crystal & symmetry & case & method & result \\
\hline
ZrMgLi & P4/nmm, #129 & - & G0W0@r2SCAN & G0W0 quasiparticle lifetime of electrons 2 eV above the Fermi level 4.8 fs; electron IMFP at 2 eV (G0W0) 1.8 nm; electron IMFP at 5 eV (G0W0) 0.6 nm; G0W0 hole lifetime at 2 eV 3.0 fs; inelastic scattering length of holes at 2 eV in the G0W0 approximation 1.2 nm \\
InZr$_2$C MAX phase & P6$_3$/mmc, #194 & - & G0W0@r2SCAN & G0W0 quasiparticle lifetime of electrons 2 eV above the Fermi level 9.7 fs; electron IMFP at 2 eV (G0W0) 5.2 nm; electron IMFP at 5 eV (G0W0) 0.8 nm; G0W0 hole lifetime at 2 eV 6.5 fs; inelastic scattering length of holes at 2 eV in the G0W0 approximation 2.6 nm \\
Ni$_3$Te$_4$ & C2/m, #12 & - & G0W0@r2SCAN & G0W0 quasiparticle lifetime of electrons 2 eV above the Fermi level 2.8 fs; electron IMFP at 2 eV (G0W0) 1.0 nm; electron IMFP at 5 eV (G0W0) 2.1 nm; G0W0 hole lifetime at 2 eV 4.5 fs; inelastic scattering length of holes at 2 eV in the G0W0 approximation 0.4 nm \\
Y$_3$Te$_2$ & Pnma, #62 & - & G0W0@r2SCAN & G0W0 quasiparticle lifetime of electrons 2 eV above the Fermi level 4.3 fs; electron IMFP at 2 eV (G0W0) 1.07 nm; electron IMFP at 5 eV (G0W0) 0.2 nm \\
Bi$_2$Sc$_3$Se & Immm, #71 & start: r²SCAN & G0W0@r2SCAN & G0W0 quasiparticle lifetime of electrons 2 eV above the Fermi level 2.4 fs; electron IMFP at 2 eV (G0W0) 0.5 nm; G0W0 hole lifetime at 2 eV 10.1 fs; inelastic scattering length of holes at 2 eV in the G0W0 approximation 3.4 nm; electron IMFP at 5 eV (G0W0) 0.8 nm \\
Zr$_3$GeN$_2$ & P6$_3$/mmc, #194 & - & G0W0@r2SCAN & G0W0 quasiparticle lifetime of electrons 2 eV above the Fermi level 7.5 fs; electron IMFP at 2 eV (G0W0) 3.5 nm; electron IMFP at 5 eV (G0W0) 0.6 nm; G0W0 hole lifetime at 2 eV 6.8 fs; inelastic scattering length of holes at 2 eV in the G0W0 approximation 3.7 nm \\
Y3Ga3Si & Imm2 & - & G0W0@r2SCAN & G0W0 quasiparticle lifetime of electrons 2 eV above the Fermi level 6.5 fs; electron IMFP at 2 eV (G0W0) 2.9 nm; electron IMFP at 5 eV (G0W0) 0.6 nm; G0W0 hole lifetime at 2 eV 4.4 fs; inelastic scattering length of holes at 2 eV in the G0W0 approximation 1.6 nm \\
NiCu3 & Pm-3m & - & G0W0@r2SCAN & G0W0 quasiparticle lifetime of electrons 2 eV above the Fermi level 9.0 fs; electron IMFP at 2 eV (G0W0) 11.0 nm; electron IMFP at 5 eV (G0W0) 2.2 nm; G0W0 hole lifetime at 2 eV 3.7 fs; inelastic scattering length of holes at 2 eV in the G0W0 approximation 0.61 nm \\
NbHf$_3$N$_4$ & R$\bar{3}$m, #166 & - & G0W0@r2SCAN & G0W0 quasiparticle lifetime of electrons 2 eV above the Fermi level 6.5 fs; electron IMFP at 2 eV (G0W0) 3.7 nm; electron IMFP at 5 eV (G0W0) 0.8 nm; G0W0 hole lifetime at 2 eV 5.4 fs; inelastic scattering length of holes at 2 eV in the G0W0 approximation 4.5 nm \\
Sc$_4$ON$_3$ & Cmmm, #65 & - & G0W0@r2SCAN & G0W0 quasiparticle lifetime of electrons 2 eV above the Fermi level 4.5 fs; electron IMFP at 2 eV (G0W0) 2.55 nm; electron IMFP at 5 eV (G0W0) 0.7 nm; G0W0 hole lifetime at 2 eV 28.1 fs; inelastic scattering length of holes at 2 eV in the G0W0 approximation 11.3 nm \\
AgNiY$_4$ & F$\bar{4}$3m, #216 & - & G0W0@r2SCAN & G0W0 quasiparticle lifetime of electrons 2 eV above the Fermi level 3.73 fs; electron IMFP at 2 eV (G0W0) 0.3 nm; electron IMFP at 5 eV (G0W0) 0.1 nm; G0W0 hole lifetime at 2 eV 5.2 fs; inelastic scattering length of holes at 2 eV in the G0W0 approximation 0.3 nm \\
Bi3Sb2Te2 & C2/m & - & G0W0@r2SCAN & G0W0 quasiparticle lifetime of electrons 2 eV above the Fermi level 7.6 fs; electron IMFP at 2 eV (G0W0) 3.3 nm; electron IMFP at 5 eV (G0W0) 1.41 nm; G0W0 hole lifetime at 2 eV 11.9 fs; inelastic scattering length of holes at 2 eV in the G0W0 approximation 6.0 nm \\
D024 Pt$_3$Zr & P6$_3$/mmc, #194 & - & G0W0@r2SCAN & G0W0 quasiparticle lifetime of electrons 2 eV above the Fermi level 17.9 fs; electron IMFP at 2 eV (G0W0) 4.7 nm; electron IMFP at 5 eV (G0W0) 1.0 nm; G0W0 hole lifetime at 2 eV 12.6 fs; inelastic scattering length of holes at 2 eV in the G0W0 approximation 3.6 nm \\
AlAg$_3$ & R3, #146 & - & G0W0@r2SCAN & G0W0 quasiparticle lifetime of electrons 2 eV above the Fermi level 16.3 fs; electron IMFP at 2 eV (G0W0) 9.6 nm; electron IMFP at 5 eV (G0W0) 2.0 nm; G0W0 hole lifetime at 2 eV 14.0 fs; inelastic scattering length of holes at 2 eV in the G0W0 approximation 8.7 nm \\
TaZr$_3$C$_4$ & Pm$\bar{3}$m, #221 & - & G0W0@r2SCAN & G0W0 quasiparticle lifetime of electrons 2 eV above the Fermi level 10.4 fs; electron IMFP at 2 eV (G0W0) 7.8 nm; electron IMFP at 5 eV (G0W0) 1.2 nm; G0W0 hole lifetime at 2 eV 16.5 fs; inelastic scattering length of holes at 2 eV in the G0W0 approximation 12.0 nm \\
NbGe2 & P6222 & - & G0W0@r2SCAN & G0W0 quasiparticle lifetime of electrons 2 eV above the Fermi level 11.3 fs; electron IMFP at 2 eV (G0W0) 3.7 nm; electron IMFP at 5 eV (G0W0) 1.1 nm; G0W0 hole lifetime at 2 eV 11.8 fs; inelastic scattering length of holes at 2 eV in the G0W0 approximation 2.8 nm \\